Computed values

- ordered WSe0.5Te1.5 [P3m1, trigonal]: r²SCAN+rVV10 (remark: doubtful: it includes the strain energy of another functional's geometry) total energy minus that of the Imm2 configuration in which 36% of pairs are unlike 5.246 meV atom⁻¹